DFT results

r²SCAN predicts that a P-site vacancy close to the Al2O3/InP(001) interface (In-terminated substrate) (1.9 Å into the InP from interface 2, the lower cation-terminated (001) face of InP against Al2O3, at a site bonded to 4 In) (remark: one site in one model; one charge is only metastable; the defect moves or rebonds away from this site; includes a wider rearrangement of the stack; the same calculation in HSE06 missed its lab check) has an energy of the +1/0 transition level relative to the valence-band edge of InP of 1.45 eV.